First-principles data

Calculations on the Al_{Si}–O_{i} pair in Si-I (charge +1, C2v symmetry, local vibrational mode: the 3rd highest of 3) with PBEsol at r2SCAN's lattice yield an ω_harm (64-site cell, 1 k-point) of 540 cm^-1. Calculations on the band of the umbrella of SiH3 bonded to O (one mode per cell) at the reacting site after the step O-H* + SiH3(NiPr2) → O-SiH3* + HNiPr2 on Q³ α-cristobalite SiO2(101) surface (4.9 SiOH nm⁻²) (slab model with a cell area of 1.6 nm²) with r2SCAN+rVV10 (remark: such values missed their lab check in r2SCAN+rVV10; the product may have lower forms) yield a harmonic frequency of 996 cm^-1 and a harmonic wavenumber after deuteration (H → D) of 773 cm^-1.